First-principles data

## SnCl4 on θ = 0.25 ML O (fcc hollows, 2×2) on Ir(111), coverage 0.98 per nm², intact
r2SCAN+rVV10 results
remark: at best metastable, as a reacted form is lower in r2SCAN+rVV10
shortest bond length between an Sn atom of the adsorbate and an Ir atom of the surface: 2.60 Å
shortest bond length between an Cl atom of the adsorbate and an Ir atom of the surface: 2.38 Å
maximum adsorption-induced Sn–Cl bond length change: 0.412 Å